DFT results

At the r2SCAN+rVV10 level, a surface Ga atom (bonded to 3 N, and to F of the adsorbate; 0.1 Å above the adsorbate-free surface's top heavy atom) beside reacted NF3 (split into N2 (with N from the slab, on Ga) and 3 × F (on Ga)) on clean GaN(10-10) surface (1.01 nm⁻² coverage) (remark: other products may be lower) shows a distance from Ga to its nearest bonded N neighbour of 1.85 angstrom, a d_max(Ga–N) of 2.01 angstrom and a gallium–fluorine bond distance to the adsorbate of 1.78 angstrom.